Formula & Symmetry & Case & Method & Remark & Result \\
\hline
Rh$_{8}$Al$_{5}$Ga$_{3}$ intermetallic & P1, no. 1 & - & TM & doubtful: it includes the strain energy of another functional's geometry & RhAl–RhGa mixing energy (P213 endmembers as reference) 0.106 meV per atom \\
LaCu$_{4}$Ga intermetallic & F-43m, no. 216 & nickel-on-copper substitution (Ni$_\text{Cu}$), 1 out of 16 & r2SCAN+rVV10 & - & energy of substitution 0.11 eV \\
Al3B3N3SbP2 & P31m & - & DFT-HSE06 & doubtful: it includes the strain energy of another functional's geometry & E$_{form}$ -0.64 eV/atom \\
Ti$_{2}$Nb$_{2}$MoNi intermetallic & P4mm, no. 99 & - & DFT-HSE06 & - & theoretical band-gap energy 0.00 eV \\
lithium platinum fluoride Li$_{2}$PtF$_{6}$ & P4$_{2}$/mnm, no. 136 & (100) surface, 7.0-Å-thick slab & DFT-PBEsol & - & average nearest-neighbor distance 1.890 angstrom; slab thickness d between the centres of the outermost atoms 6.647 angstrom; shortest interatomic distance 1.730 angstrom \\
MnCoB2 & Pmc21 & - & DFT-HSE06 & - & theoretical band-gap energy 0.00 eV \\
CoPtF6 & P-31c & - & DFT (LDA) & doubtful: it includes the strain energy of another functional's geometry & E$_{form}$ -1.64 eV/atom \\
WTiSiC3 & P3m1 & - & DFT-HSE06 & doubtful: it includes the strain energy of another functional's geometry & E$_{form}$ 0.12 eV/atom \\